Compound  Space group  Case  Method  Result
hexagonal MgAu₂  P6₃/mmc, #194  constrained to the Au₂Al lattice  sX-LDA  calculated band gap 0.0 eV
tetragonal TlNi₅P  P4/mmm, #123  -  r²SCAN  density of states within about 0.2 eV of the Fermi level 0.234 states/eV per atom; shear modulus (Hill average) 73.72 GPa; Young's modulus (Hill average) 194.9 GPa; elastic constant C11 269.1 GPa; elastic constant C12 162.7 GPa; elastic constant C13 126.0 GPa
tetragonal In₂CuPd₂  I4/mmm, #139  -  GGA-PBEsol  calculated band gap 0.0 eV
rhombohedral ZnHg₂SnTe₄  R3m, #160  -  PET-MAD-S 1.6 (machine-learned potential)  formation energy -0.2 eV/atom
hexagonal ZnMg₂BN₃  P6₃/mmc, #194  -  GLLB-SC  hole mass (harmonic mean over directions) 0.475 m_e
KNaPH  P3m1  -1.5% uniaxial strain along [11-20]  HSEsol  electron effective mass 0.28 m_e
Zr2PtS6  P-31m  -  LDA  median energy of the optical transitions 2.979 eV
GeTiO3  P4mm  at 8 GPa  AM05  hole mass (harmonic mean over directions) 0.538 m_e